{"formula": "NH2NH(ads) → NH2(ads) + NH(ads) on Cu(111)", "xc": "rev-vdW-DF2", "N–N distance at the transition state (breaking bond) [Å]": 2.09, "abs(ν_imag) at the TS, rigid slab [cm-1]": 419, "Q_ads^TS (Bader, net) [e]": -0.71, "ZPE difference between transition state and initial state [eV]": -0.15}
{"formula": "NH2N* → NH2* + N* on Mo(110)", "xc": "rev-vdW-DF2", "N–N distance at the transition state (breaking bond) [Å]": 1.81, "abs(ν_imag) at the TS, rigid slab [cm-1]": 553, "Q_ads^TS (Bader, net) [e]": -1.07, "ZPE difference between transition state and initial state [eV]": -0.09}
{"formula": "the reaction N2* → 2 N* on Rh(211)", "xc": "rev-vdW-DF2", "N–N distance at the transition state (breaking bond) [Å]": 1.84, "abs(ν_imag) at the TS, rigid slab [cm-1]": 445, "Q_ads^TS (Bader, net) [e]": -1.07, "ZPE difference between transition state and initial state [eV]": -0.05}
{"formula": "cleavage of adsorbed NH2N into adsorbed NH2 and one N adatom on the (N,Ti)-terminated (100) face of TiN", "xc": "rev-vdW-DF2", "N–N distance at the transition state (breaking bond) [Å]": 1.87, "abs(ν_imag) at the TS, rigid slab [cm-1]": 434, "Q_ads^TS (Bader, net) [e]": -0.71, "ZPE difference between transition state and initial state [eV]": -0.06}